PBEsol run on Mo2Co2Ni (I4/mmm), +0.75% biaxial strain in the (110) plane finished: net moment = 0.54 μB/atom
PBEsol run on TaFeSr₂O₆ (P4/mmm), +2.25% shear strain between [100] and [001] finished: net moment = 0.35 μB/atom
PBE run on RuCu2 (Fm-3m) finished: net moment = 0.57 μB/atom
WC run on L21 Co₂MnSi, at 7.5 GPa finished: net moment = 1.25 μB/atom; vs experiment: Co2MnSi (Fm-3m) at ambient pressure: saturation moment per atom 1.27 μB (ground state)